First-principles data

C9H6FeO8 [P-1]; r²SCAN+D3(BJ); lattice constant b: 8.779 Å; density: 1.799 g/cm³; mean distance to the nearest neighbour: 1.174 Å; shortest distance from C to its first shell of neighbours: 1.084 Å; longest distance from C to its first shell of neighbours: 1.346 Å